Computed values

Crystal, Space group, System, Theory, Remark, Formation enthalpy change of the defect in charge state 0 with +2% equibiaxial strain in the (001) plane [meV]
wurtzite gallium mononitride, P63mc, "complex formed by an In dopant on a Ga site and a vacancy on the N sublattice (In_Ga–V_N), most stable geometry for each charge state", DFT-HSE06, a charge isn't stable at this strain; not checked against measurements, -81